DFT (r2SCAN) run on layered LiNbO2, +3% [1-100] uniaxial strain finished: conduction-band effective mass = 1.17 mₑ
DFT (PBEsol) run on Sb7O5F11 (C2, #5), pressurized to 7.5 GPa (remark: doubtful) finished: conduction-band effective mass = 1.08 mₑ
TASK run on Na3AlF6 (I4/mmm, #139) finished: conduction-band effective mass = 0.68 mₑ
hybrid DFT (HSE06) run on LiLuNiPb (F-43m, #216), +0.5% (001) biaxial strain (remark: doubtful) finished: conduction-band effective mass = 0.48 mₑ
r2SCAN+D3(BJ) run on As2SSe2 (R-3m, #166), +1.2% [11-20] uniaxial strain finished: conduction-band effective mass = 0.15 mₑ
DFT (PBEsol) run on Sc3InGaN5 (Imm2, #44), -3% (001) biaxial strain finished: conduction-band effective mass = 0.29 mₑ
rev-vdW-DF2 run on Sn2ZrSSe5 (P3m1) finished: conduction-band effective mass = 0.41 mₑ
DFT (r2SCAN) run on Pb2Zn3Te5 (R3m), at 3 GPa finished: conduction-band effective mass = 0.60 mₑ
DFT (PBEsol) run on Sn2Cd3SeTe4 (Cm, #8) finished: conduction-band effective mass = 0.67 mₑ
DFT (r2SCAN) run on Ca2SiO4 (P21/m) finished: conduction-band effective mass = 0.55 mₑ
DFT (PBEsol) run on wurtzite-derived Mg2PN3, +1.2% (100) biaxial strain finished: conduction-band effective mass = 0.38 mₑ
r2SCAN+D3(BJ) run on LuInCl6 (C2/c, #15) finished: conduction-band effective mass = 0.98 mₑ
DFT (r2SCAN) run on KSeO2F (P21/m, #11) (remark: doubtful) finished: conduction-band effective mass = 1.06 mₑ
rVV10 run on C8H10 (P21/c, #14), pressurized to 3 GPa finished: conduction-band effective mass = 1.78 mₑ
TASK run on RhBiSe (P213, #198), pressurized to 3 GPa (remark: doubtful: the result may have an error that comes from the set-up or the analysis) finished: conduction-band effective mass = 0.66 mₑ
r2SCAN-L run on Pb4SSe2Te (R3m, #160) (remark: doubtful) finished: conduction-band effective mass = 0.16 mₑ